compound; case; method; remark; result
bare MgO(100); C atom (bonded to 2 C and F) of intact adsorbed hexafluorobutadiene, coverage 0.71 per nm²; r2SCAN ΔSCF on r2SCAN+rVV10 geometries; "its lab check passed, but had no case like this; at best metastable, as a reacted form is lower"; EB(C 1s) (adsorbate-free surface E_vac = 0, calibrated to one experimental line) 291.54 eV
bare Si0.5Ge0.5(100), with buckled dimers (p(2×2)); "C atom (in C2H6Ga; bonded to 3 H and Ga; one of 2 alike) of reacted GaMe3 (split into C2H6Ga (on Ge) and CH3 (on Si)), coverage 0.82 per nm²"; r2SCAN ΔSCF on r2SCAN+rVV10 geometries; "its lab check passed, but had no case like this; one random arrangement of the alloy; other products may be lower"; EB(C 1s) (adsorbate-free surface E_vac = 0, calibrated to one experimental line) 288.78 eV
Ru(0001)-(2×2) with 0.25 ML of O in hcp sites; "C atom (bonded to H, 2 C and Mo; one of 2 alike) of intact adsorbed Mo(C6H6)2, at a coverage of 0.99/nm²"; PBEsol ΔSCF on r2SCAN+rVV10 geometries; "its lab check passed, but had no case like this; partly dissociated, with a bond stretched by over 18%; at best metastable, as a reacted form is lower; a bond of the surface opens"; binding energy of the C 1s photoemission line (zero at the Fermi level, calibrated using one measured line) 284.01 eV
hydroxylated w-ZnO(0001) with a bridging OH coverage of 5.6 nm⁻²; "C atom (in C5H15N2Sn; bonded to 3 H and N; one of 4 alike) of the adsorbed product of the step O-H* + SnMe(NMe2)3 → O-SnMe(NMe2)2* + HNMe2, at a coverage of 0.92/nm²"; PBEsol ΔSCF on r2SCAN+rVV10 geometries; "its lab check passed, but had no case like this; the slab has an unscreened polarization field; the slab's own field lowers the top's lines by roughly 0.2 eV against the substrate's; the product may have lower forms"; EB(C 1s) (adsorbate-free surface E_vac = 0, calibrated to one experimental line) 288.89 eV
bare m-HfO2(-111) surface; C atom (bonded to H and 3 F) of intact adsorbed CHF3, at a coverage of 0.76/nm²; HSE06 ΔSCF on r2SCAN+rVV10 geometries; "its lab check passed, but had no case like this; less sure, as electrons probably drifted into a level that the hole pulls down"; EB(C 1s) (adsorbate-free surface E_vac = 0, calibrated to one experimental line) 298.18 eV
bare Al(111); "C atom (in CO; bonded to O, and to Al of the surface) of the adsorbed product of the step Ni(CO)4 → Ni(CO)3* + CO*, coverage 0.91 per nm²"; r2SCAN ΔSCF on r2SCAN+rVV10 geometries; "its lab check passed, but had no case like this; the product may have lower forms"; binding energy of the C 1s photoemission line (zero at the Fermi level, calibrated using one measured line) 285.75 eV
bare monoclinic ZrO2(-111); "C atom (in C3H9Si; bonded to 3 H and Si; one of 3 alike) of reacted SiMe3(OMe) (split into C3H9Si (on O) and CH3O (on Zr)), coverage 0.75 per nm²"; PBEsol ΔSCF on r2SCAN+rVV10 geometries; "its lab check passed, but had no case like this; other products may be lower"; EB(C 1s) (adsorbate-free surface E_vac = 0, calibrated to one experimental line) 289.56 eV
clean TiN(100) slab; C atom (bonded to 3 F, and to Ti of the surface) of intact adsorbed CF3, at a coverage of 0.86/nm²; PBEsol ΔSCF on r2SCAN+rVV10 geometries; its lab check passed, but had no case like this; binding energy of the C 1s photoemission line (zero at the Fermi level, calibrated using one measured line) 289.48 eV
clean AlN(10-10) slab; "C atom (bonded to 3 C and Ru; one of 2 alike) of intact adsorbed Ru(EtCp)2, at a coverage of 0.59/nm²"; PBEsol ΔSCF on r2SCAN+rVV10 geometries; "its lab check passed, but had no case like this; partly dissociated, with a bond stretched by over 18%"; EB(C 1s) (adsorbate-free surface E_vac = 0, calibrated to one experimental line) 289.72 eV
Ge(100)-p(2×2) (clean, buckled dimers); "C atom (in C5O5W; bonded to O and W; one of 5 alike) of reacted W(CO)6 (split into C5O5W (on Ge) and CO (on Ge)), at a coverage of 0.78/nm²"; HSE06 ΔSCF on r2SCAN+rVV10 geometries; "its lab check passed, but had no case like this; other products may be lower; less sure, as electrons probably drifted into a level that the hole pulls down"; EB(C 1s) (adsorbate-free surface E_vac = 0, calibrated to one experimental line) 291.41 eV
hydroxylated (0001) surface of α-Al2O3 with a bridging OH density of 15.3 nm⁻²; "C atom (in C4H10AlO; bonded to 3 H and C; one of 2 alike) of the adsorbed product of the step O-AlEt2* + H2O2 → O-AlEt(OEt)* + H2O (earlier: AlEt3 monomer binds at O-H and loses Et as C2H6), at a coverage of 0.73/nm²"; r2SCAN ΔSCF on r2SCAN+rVV10 geometries; "its lab check passed, but had no case like this; the product may have lower forms"; EB(C 1s) (adsorbate-free surface E_vac = 0, calibrated to one experimental line) 288.81 eV
hydroxylated α-cristobalite SiO2(101) (single silanols, 4.9 OH/nm²); "C atom (in C4H13N2O3Si; bonded to 3 H and N; one of 3 alike) of the adsorbed product of the step O-SiH(NMe2)2* + O3 → O-SiH(NMe2)(NMeCH2-OOOH)* (earlier: SiH(NMe2)3 binds at O-H and loses NMe2 as HNMe2), at a coverage of 0.61/nm²"; r2SCAN ΔSCF on r2SCAN+rVV10 geometries; "its lab check passed, but had no case like this; the product may have lower forms"; EB(C 1s) (adsorbate-free surface E_vac = 0, calibrated to one experimental line) 291.39 eV